formula	system	functional	remark	result
hexagonal indium(III) nitride	point defect Ge_In	r2SCAN	-	QTAIM charge of the Ge atom with the defect in the +1 charge state 2.00 e
monoclinic HfO2, space group P21/c, doped with lutetium (18.8% of cation sites) and containing 4.69% compensating oxygen vacancies	fully relaxed Hf26Lu6O61 supercell, one special quasi-random structure	r²SCAN+rVV10	not checked against measurements	mean electronic dielectric constant 4.40